First-principles data

Compound & Symmetry & System & Method & Theoretical bandgap energy [eV] \\
\hline
monoclinic SnCd$_{2}$Cs$_{2}$Te$_{4}$ & C2/m & -2% uniaxial strain along [100] & HSE06 & 1.6 \\